Simulation summary

LiGaO2 (lithium gallium oxide) [I-42d], neutral vacant lithium site, 32-site supercell, all Δμ = 0 relative to the elemental phases by DFT-LDA (remark: doubtful: it includes the strain energy of another functional's geometry) -> defect formation enthalpy ΔH_f 5.72 eV
Pb6S3Se2Te [P-3m1], neutral Te-on-Se antisite, 36-atom cell, from the pure elements by DFT (PBEsol) -> defect formation enthalpy ΔH_f 0.48 eV
CaAg5In [I-4m2], neutral Ca vacancy, 28-atom cell, from the pure elements by DFT (r2SCAN) -> defect formation enthalpy ΔH_f 2.18 eV
Zr8Ge2C3N3 [P-3m1], neutral Ge vacancy, 48-atom cell, from the pure elements by DFT (r2SCAN) -> defect formation enthalpy ΔH_f 2.14 eV
intermetallic Mg5Rh2Pt [Pbam], neutral rhodium antisite on the platinum site, 32-site supercell, all Δμ = 0 relative to the elemental phases by LAK (remark: doubtful: it includes the strain energy of another functional's geometry) -> defect formation enthalpy ΔH_f 0.79 eV
Mg7YZn5 [Cm], neutral Zn vacancy (12-fold site), 26-atom cell, from the pure elements by AM05 (remark: doubtful: it includes the strain energy of another functional's geometry) -> defect formation enthalpy ΔH_f 1.37 eV
intermetallic Ta2IrAl3 [P63/mmc], neutral iridium antisite on the aluminum site, 36-site supercell, all Δμ = 0 relative to the elemental phases by r2SCAN+SOC (remark: doubtful: it includes the strain energy of another functional's geometry) -> defect formation enthalpy ΔH_f -0.24 eV
CuI (copper iodide), neutral iodine antisite on the copper site in a sheet, 36-site supercell, μ_I at the I-rich limit by DFT-LDA (remark: doubtful: it includes the strain energy of another functional's geometry) -> defect formation enthalpy ΔH_f -0.35 eV
As4 In7 N2 P1 [Imm2], neutral vacant nitrogen site (site 1 of 2), 28-site supercell, all Δμ = 0 relative to the elemental phases by DFT (r2SCAN) -> defect formation enthalpy ΔH_f 0.26 eV
intermetallic Ni7Au2 [P-31m], neutral vacant gold site, 27-site supercell, μ_Au at the Au-rich limit by DFT (r2SCAN) -> defect formation enthalpy ΔH_f 0.12 eV
TaIrSi (tantalum iridium silicide) [Pnma], neutral iridium antisite on the silicon site, 24-site supercell, all Δμ = 0 relative to the elemental phases by DFT (r2SCAN) -> defect formation enthalpy ΔH_f 2.35 eV
ordered Cd0.5Zn0.5S0.75Se0.25 [P2], neutral vacant selenium site, 32-site supercell, all Δμ = 0 relative to the elemental phases by r2SCAN+D3(BJ)-ATM -> defect formation enthalpy ΔH_f 3.09 eV